Calculated properties

| crystal | space group | system | functional | result |
|---|---|---|---|---|
| Pt6 Ti1 Y1 | P4/mmm | - | MACE-MPA-0 (machine-learned potential) | lowest optical phonon at the zone centre (negative if imaginary) 84.06 cm⁻¹ |
| O1 S1 Sb1 | I4/mmm | - | LDA+SOC | density of states within about 0.2 eV of the Fermi level 0.112 states/eV per atom |
| As5 Nb4 Ta1 | R-3m | pressurized to 6 GPa | rev-vdW-DF2 | computed band gap 0.00 eV |
| C2 Si2 Ta1 Ti3 | Pmm2 | - | MACE-MPA-0 (machine-learned potential) | bulk modulus 143 GPa |